DFT results

2H-AgCoO₂(112̄0) surface, top layer AgCoO₂, then AgCoO₂
functional: r2SCAN+U
surface energy: 1.72 J m⁻²

LaGe₅(001) surface (Immm, No. 71), top layer 2 Ge, then LaGe
functional: r2SCAN meta-GGA
surface energy: 0.68 J m⁻²

LiBa2ReN4 (P21/m), (100) surface, ending in 2 N over Ba
functional: r2SCAN meta-GGA
surface energy: 0.87 J m⁻²

CuGa₃As₂Te₂(114) surface (P4̄m2, No. 115), top layer CuGa₃As₂Te₂, then CuGa₃As₂Te₂
functional: r2SCAN+rVV10
surface energy: 0.65 J m⁻²

BiTaO4 (P-1), (01-1) surface, ending in O over O and TaO
functional: r2SCAN meta-GGA
surface energy: 1.07 J m⁻²

Heusler Ni₂CuSn(110) surface, top layer Ni₂CuSn, then Ni₂CuSn
functional: r2SCAN meta-GGA
surface energy: 1.38 J m⁻²

SrTa₂O₆(010) surface (C2/m, No. 12), top layer SrTa₂O₆, then SrTa₂O₆
functional: r2SCAN meta-GGA
surface energy: 1.02 J m⁻²

Fe₃Ga₄(001) surface (C2/m, No. 12), top layer 2 Ga, then Fe
functional: r2SCAN meta-GGA
surface energy: 1.51 J m⁻²